DFT results

compound, symmetry, system, method, remark, result
TaB2F8, C2/m, on the lattice of VB2F8, rev-vdW-DF2, -, electronic DOS in a window of about ±0.4 eV centered on the Fermi energy 0.682 states/eV per atom
tetragonal CoRu3Pd4Si4, "I-42m, #121", -, HSE12s, -, electronic DOS in a window of about ±0.4 eV centered on the Fermi energy 0.347 states/eV per atom; spin polarization near the Fermi level -30.38 %; largest on-site spin moment 2.470 Bohr magnetons
monoclinic Mg6Zr2NbPb3, "C2/m, #12", -, r²SCAN, -, electronic DOS in a window of about ±0.4 eV centered on the Fermi energy 0.492 states/eV per atom
orthorhombic RuPtO4, "Cmmm, #65", -, r²SCAN, "doubtful: the cells may be in different spin or electronic states, so their differences needn't come from the stated change", electronic DOS in a window of about ±0.4 eV centered on the Fermi energy 0.518 states/eV per atom
hexagonal ScTi5, "P-62m, #189", -, AM05, -, electronic DOS in a window of about ±0.4 eV centered on the Fermi energy 1.224 states/eV per atom
PtB, I4/mmm, -, r²SCAN, -, electronic DOS in a window of about ±0.4 eV centered on the Fermi energy 0.107 states/eV per atom
YLu3Zr2P6, Amm2, -, r2SCAN+SOC, -, electronic DOS in a window of about ±0.4 eV centered on the Fermi energy 0.254 states/eV per atom; mixing energy relative to Y2ZrP3 and Lu2ZrP3 in the I4/mmm structure 3.965 meV atom⁻¹
Hf3As4, I-43d, -, LDA (VWN), -, electronic DOS in a window of about ±0.4 eV centered on the Fermi energy 0.221 states/eV per atom
Ca3Pd6Sn2Pb, C2/m, -, PBEsol, -, electronic DOS in a window of about ±0.4 eV centered on the Fermi energy 0.475 states/eV per atom; highest Γ-point phonon frequency of the simulation cell 228.8 cm⁻¹; mixing energy relative to CaPd2Sn and CaPd2Pb in the R-3m structure 9.160 meV atom⁻¹
monoclinic Y3HfZr2P6, "C2/m, #12", -, BEEF-vdW, -, electronic DOS in a window of about ±0.4 eV centered on the Fermi energy 0.372 states/eV per atom; mixing energy relative to YHfP2 and YZrP2 in the R-3m structure -0.396 meV atom⁻¹
alpha-Zr, P63/mmc, -, WC, -, electronic DOS in a window of about ±0.4 eV centered on the Fermi energy 1.190 states/eV per atom
monoclinic Ag3Au2Sn, "C2, #5", -, r²SCAN, -, electronic DOS in a window of about ±0.4 eV centered on the Fermi energy 0.256 states/eV per atom; highest Γ-point phonon frequency of the simulation cell 147.5 cm⁻¹; mixing energy relative to Au5Sn and Ag5Sn in the R32 structure -40.00 meV atom⁻¹
tetragonal ordered CoPt4Zn0.5Cd0.5, "I4/mmm, #139", at 15 GPa, PBEsol+SOC, -, electronic DOS in a window of about ±0.4 eV centered on the Fermi energy 0.820 states/eV per atom; largest on-site spin moment 1.859 Bohr magnetons; maximum absolute local orbital moment 0.054 Bohr magnetons
orthorhombic SrNbO3, "Imma, #74", -, rSCAN, -, electronic DOS in a window of about ±0.4 eV centered on the Fermi energy 0.259 states/eV per atom
tetragonal Zr4PdAg, "P4/mmm, #123", -, WC, -, electronic DOS in a window of about ±0.4 eV centered on the Fermi energy 0.663 states/eV per atom
SrCaRh4Sn4, Cmmm, -, HSE06, -, electronic DOS in a window of about ±0.4 eV centered on the Fermi energy 0.310 states/eV per atom; highest Γ-point phonon frequency of the simulation cell 232.6 cm⁻¹; mixing energy relative to SrRh2Sn2 and CaRh2Sn2 in the I4/mmm structure 1.459 meV atom⁻¹
TiGe3Te8, P2, -, r2SCAN+SOC, -, electronic DOS in a window of about ±0.4 eV centered on the Fermi energy 0.449 states/eV per atom
trigonal PbGe12Si3, "P3m1, #156", -, rVV10, -, electronic DOS in a window of about ±0.4 eV centered on the Fermi energy 0.129 states/eV per atom
hexagonal TiMoN2, "P-6, #174", -, r2SCAN+SOC, -, electronic DOS in a window of about ±0.4 eV centered on the Fermi energy 0.181 states/eV per atom
monoclinic CrAuSe4, "P2/m, #10", -, rVV10+SOC, -, electronic DOS in a window of about ±0.4 eV centered on the Fermi energy 0.233 states/eV per atom; largest on-site spin moment 2.844 Bohr magnetons; maximum absolute local orbital moment 0.009 Bohr magnetons
tetragonal AgSn2, "I4/mcm, #140", -, HSE06, -, electronic DOS in a window of about ±0.4 eV centered on the Fermi energy 0.381 states/eV per atom
Cs2KRbO4Cl2, Cm, -, BEEF-vdW, "doubtful: the average over energy may be far from the value at the Fermi level itself, and can even change the other way", electronic DOS in a window of about ±0.4 eV centered on the Fermi energy 1.087 states/eV per atom
tetragonal YMnFeSi2, "I-4m2, #119", -, optB86b-vdW+U, -, electronic DOS in a window of about ±0.4 eV centered on the Fermi energy 0.664 states/eV per atom; spin polarization near the Fermi level -29.85 %; largest on-site spin moment 2.081 Bohr magnetons
orthorhombic ordered WSi0.75Ge1.25, "Imm2, #44", at 5 GPa, r2SCAN+SOC, -, electronic DOS in a window of about ±0.4 eV centered on the Fermi energy 0.166 states/eV per atom
Cu2VTe2S2, Cmm2, -, optB88-vdW, -, electronic DOS in a window of about ±0.4 eV centered on the Fermi energy 0.494 states/eV per atom
orthorhombic CaPd2As2P2, "Immm, #71", -, rev-vdW-DF2, -, electronic DOS in a window of about ±0.4 eV centered on the Fermi energy 0.280 states/eV per atom; highest Γ-point phonon frequency of the simulation cell 415.5 cm⁻¹
monoclinic IrRhPt10, "C2/m, #12", -, HSE06, -, electronic DOS in a window of about ±0.4 eV centered on the Fermi energy 1.097 states/eV per atom
monoclinic CGe2Pb3Si2, "Cm, #8", -, PBEsol, -, electronic DOS in a window of about ±0.4 eV centered on the Fermi energy 0.171 states/eV per atom; highest Γ-point phonon frequency of the simulation cell 681.9 cm⁻¹; mixing energy relative to CGe2Si5 and CGe2Pb5 in the I-42m structure 125.6 meV atom⁻¹
Ti3GaN, P4/mbm, -, WC, -, electronic DOS in a window of about ±0.4 eV centered on the Fermi energy 0.823 states/eV per atom
orthorhombic V2HfWS8, "Pmm2, #25", on the lattice of V2TiWS8, rVV10, -, electronic DOS in a window of about ±0.4 eV centered on the Fermi energy 0.468 states/eV per atom; spin polarization near the Fermi level 18.61 %; largest on-site spin moment 0.809 Bohr magnetons
NbVN2, Pmm2, 1 + 1 superlattice, HSEsol, -, electronic DOS in a window of about ±0.4 eV centered on the Fermi energy 0.074 states/eV per atom; Voigt–Reuss–Hill shear modulus 269.6 GPa; Hill Young's modulus E_H 651.2 GPa; Hill-averaged Poisson ratio 0.208; longitudinal wave speed c_L in a polycrystal 9.794 km/s; transverse wave speed c_T in a polycrystalline solid 5.948 km/s
monoclinic ordered AlSn0.5Ge0.5Se1.5S0.5, "Cm, #8", -, LAK, doubtful: it relaxed to a cell whose proportions differ from the given one's by over 8%, electronic DOS in a window of about ±0.4 eV centered on the Fermi energy 0.231 states/eV per atom